Calculated properties

formula & system & theory & remark & result \\
\hline
slab model of the antipolar orthorhombic Pbca HfO$_2$ (201) surface (free-standing, 7 cation layers) & hkl relative to a 10.0 Å × 5.2 Å × 5.0 Å cell, unpassivated & r2SCAN+rVV10 & not checked against measurements; the k-mesh can miss a band edge & mean electron affinity χ of the two faces, referenced to the bulk conduction band minimum 1.62 eV \\
slab model of the orthorhombic Pca21 Hf$_{0.5}$Zr$_{0.5}$O$_2$ (110) surface (free-standing, 8 cation layers) & c-axis polarization, alternating hafnium and zirconium planes, uncovered surfaces & HSE06 on r2SCAN+rVV10 geometries & not checked against measurements; the k-mesh can miss a band edge & mean electron affinity χ of the two faces, referenced to the bulk conduction band minimum 1.10 eV \\
slab model of the orthorhombic Pca21 ZrO$_2$ (111) surface (free-standing, 6 cation layers) & polar axis [001], no adsorbates & one-shot HSE06 on r2SCAN+rVV10 orbitals and geometries & not checked against measurements; the k-mesh can miss a band edge & bulk-based EA of the positively polarized surface 1.66 eV; EA (bulk band edge, negative polar face) 3.49 eV \\
a free-standing (001) film of 10 cation layers cut from rutile (P42/mnm) TiO2 & 2×2 cell, with 4 × (O replaced by NH) on each face per 84 Å² cell & r2SCAN+rVV10 & not checked against measurements; sensitive to the arrangement of H; the k-mesh can miss a band edge & mean electron affinity χ of the two faces, referenced to the bulk conduction band minimum 3.42 eV \\